zirconium at the coincidence-lattice interface of rhodium (111) with the oxygen-terminated (0001) face of α-quartz SiO2, one solute atom per 0.81 nm², matched at 13:4 surface cells, rotated by 13.9°, SiO2 strained by -1.5% and -1.5% by r²SCAN (remark: not checked against measurements; an idealized interface, with no sites tried inside the SiO2) → minimum segregation energy over all sites, relative to a substitutional site in bulk Rh (negative if bound) -3.61 eV